Formula & Space group & Case & Functional & Remark & Result \\
\hline
gas-phase dissociative electron attachment e⁻ + BCl2(OMe) → BCl(OMe) + Cl⁻ & - & - & r²SCAN-D4//ωB97X-D3(BJ) & not checked against measurements & 0 K thermochemical limit for the reaction 1.45 eV \\
otherwise H-covered Si(110) & - & band of the Ge-H stretch of GeH bonded to Ge and two Si (one mode per cell) at the reacting site after the step Si2H6(g) → Si2H5* + H* (at two bonded surface atoms (bare Ge and bare Ge)), 1.3 nm² cell & DFT-PBEsol & not checked against measurements; the product may have lower forms & infrared intensity I$_{⊥}$ (per cell, field perpendicular to the surface plane) 8.0 km/mol \\
reaction Ru(C2H5)Cp(CO)2* → Ru(C2H4)Cp(CO)2* + H* on Ru(0001) precovered with 1.3 (Cp) per nm² & - & 1.59 nm² cell & rev-vdW-DF2 & this method missed its lab check on clean surfaces' barriers & forward barrier E$_{a}$,fwd, referenced to the adsorbed reactant 0.75 eV; E$_{a}$,app (from the gas-phase reactant) -1.99 eV; transition-state destabilisation relative to the clean surface, both energies referenced to the gas (positive = less stable) 0.12 eV \\
amorphous SiO2 with 4.1 Si-CH3 per nm² & - & reaction aniline → NHPh* + H* (by N-H scission, opening one of the surface's Si-O bonds), 1.45 nm² cell, gas at 10 Pa & transition-state theory on ωB97M-V//r²SCAN+rVV10 & r2SCAN+rVV10 missed its lab check on sticking probabilities; may include the release of crowding strain; one patch of a glass that a learned potential made; the product can fall back, so it assumes a further step that takes 1 s; the saddle covers only part of the step; the slab may have a lower form & log10 of the site-normalised net rate (s⁻¹) at 150 °C, parallel reactions not considered -8.5; log10 of the site-normalised net rate (s⁻¹) at 250 °C, parallel reactions not considered -9.5; log10 of the site-normalised net rate (s⁻¹) at 350 °C, parallel reactions not considered -10.1; log10 of the site-normalised net rate (s⁻¹) at 450 °C, parallel reactions not considered -10.6 \\
amorphous InGaZnO4 (cooled at 270 K/ps) & - & O atom (bonded to 2 Ga and 1 Zn; 2.41 Å from the defect) at interstitial H (charge +1; as a hydroxyl; nearest metals Ga at 2.6 Å, Zn at 2.7 Å, In at 2.7 Å, In at 3.0 Å and In at 3.0 Å) & LAK on r²SCAN geometries & such values missed their lab check; a learned potential made the glass; includes a lasting rearrangement of the glass & ¹⁷O quadrupolar coupling constant C_Q 4.81 MHz \\
the reaction HCOOH* → HCO* + OH* on Mo(110) precovered with 5.3 Br per nm² & - & 1.12 nm² cell & harmonic transition-state theory on RPBE//rev-vdW-DF2 & the layer rearranges into a higher form than its reference, and a lower one may exist; any barrier to entering the layer is left out & log10 of the reactive sticking probability at 300 °C, assuming no blocking by the layer -8.9 \\
amorphous Ga$_{2}$O$_{3}$ & - & Ga atom (bonded to 4 O and 1 H; to 5 O without the defect; 2.04 Å from the defect) at an O vacancy holding one H (charge +1; as H on metal; the missing O was bonded to 3 Ga; nearest metals Ga at 1.7 Å, Ga at 2.0 Å, Ga at 2.0 Å, Ga at 2.9 Å and Ga at 3.1 Å) & LAK on r²SCAN geometries & such values missed their lab check; a learned potential made the glass & ⁷¹Ga QCC (C_Q) 5.9 MHz \\
(Al, Ta)-codoped t-ZrO$_{2}$ (P42/nmc) with dopants on 3.12% and 3.12% of cation sites, respectively & - & stress-free, one quasi-random Zr30AlTaO64 cell & r²SCAN+rVV10 & - & effective coordination number of Al 4.0; mean bond length around Al 1.833 angstrom; effective coordination number of Zr 6.5; mean bond length around Zr 2.147 angstrom; effective coordination number of Ta 5.2; mean bond length around Ta 1.980 angstrom \\
amorphous In-Ga-Zn oxide (In:Ga:Zn = 3:2:1) & - & O atom (bonded to 1 In, 1 Ga and 1 Zn; 3.47 Å from the defect) at an O vacancy holding two H (charge +2; as one H on metal and a hydroxyl; the missing O was bonded to 2 In and 1 Zn; nearest metals In at 1.9 Å, Zn at 2.3 Å, In at 2.6 Å, Ga at 2.9 Å and Ga at 3.3 Å) & DFT-r2SCAN & such values missed their lab check; a learned potential made the glass & ¹⁷O quadrupolar coupling constant C_Q 3.32 MHz; asymmetry η$_{Q}$ of the quadrupole coupling tensor 0.45 \\
F-43m 3C-SiC with In impurities filling 3.7% of the C sites (N_In = 1.8×10²¹ cm⁻³) & - & periodic array of neutral dopants, at the undoped r2SCAN lattice, no spin-orbit coupling & HSE06 on r²SCAN geometries & not checked against measurements & computed mean energy of the second-lowest majority-spin In p level in the gap (above the valence band edge) 2.25 eV; computed bottom of the second-lowest majority-spin In p level in the gap (above the valence band edge) 2.25 eV; computed top of the second-lowest majority-spin In p level in the gap (above the valence band edge) 2.25 eV; filling of the second-lowest majority-spin In p level in the gap 100 %; share on In of the second-lowest majority-spin In p level in the gap 29 % \\
bare a-HfO$_{2}$ & - & etch step *HfF3 + HF(g) → *HfF3-F + H (on 1 O) (HF splitting its H-F bond; once the site has reacted with 3 HF), 1.19 nm² cell & HSE06-D3(BJ)//r²SCAN+rVV10 & not checked against measurements; one patch of a glass that a learned potential made & pre-reaction adsorption energy, negative for a bound state -1.14 eV \\
HfZrO4 & Pc & Si on Hf's site, polar orthorhombic phase, Hf and Zr in alternate (001) planes, charge 0, C1 symmetry, local vibrational mode: the 2nd highest of 3 & DFT-r2SCAN & its lab check passed, but had no case like this; the structure may be metastable in r2SCAN & harmonic vibrational wavenumber 931 cm⁻¹; harmonic frequency with the defect's ²⁸Si replaced by ³⁰Si 919 cm⁻¹; harmonic wavenumber after ¹⁶O → ¹⁸O isotopic substitution of one oxygen atom 1.63 Å from the defect's silicon 909 cm⁻¹ \\
the product complex of the gas-phase ligand exchange MoO2Br2 + AlI3 → MoO2BrI + AlBrI2 & - & singlet & ωB97X-D3(BJ) & - & r_Mo–Br (bond cleaved in the reaction) 2.98 angstrom; Mayer bond order of the Mo–Br bond broken in the reaction 0.41; r_Al–I (bond cleaved in the reaction) 4.29 angstrom; Mayer bond order of the Al–I bond broken in the reaction 0.00; r(Mo–I) for the bond made in the reaction 2.55 angstrom; Mayer bond index of the Mo-I bond that the reaction creates 1.33 \\
Cu & Fm-3m, #225 & vacancy-mediated jump of one Mg solute atom into an adjacent vacant Cu site, 2.53 Å jump with fractional vector 0, 0.5, 0.5 & r²SCAN + a wind-force scattering model & this method missed its lab check; the calculated sign isn't robust & wind effective charge–resistivity product K for current along the hop direction (negative if the atom is pushed with the electrons) -9 uOhm cm \\
one palladium atom on an unsupported 1T-phase ZrS$_{2}$ monolayer with one sulfur vacancy on the upper side & - & at the transition state for passing through & r²SCAN+rVV10 & the spin state depends on the k-mesh & Hirshfeld-partitioned spin magnetization on Pd 0.00 Bohr magnetons; net magnetic moment (spin) 0 Bohr magnetons \\
the gas-phase reaction cyclo[CH2CH2CH2CHCH] → CpH + H2 & - & - & CCSD(T)//PBE0-D3(BJ) & not checked against measurements & molar reaction enthalpy at 298 K 100.3 kJ mol⁻¹ \\